RPA@r²SCAN run on W2Ni3IrCo2 (Pm) (remark: doubtful: it includes the strain energy of another functional's geometry) finished: energy relative to the composition-weighted average of WIr2Co and WNi2Co in their Ama2 forms = 1.758 meV/atom